Computed values

Formula; Space group; Method; Compression modulus [GPa]
Ga2Se2S3; Cm; PET-MAD-S 1.6 (machine-learned potential); 24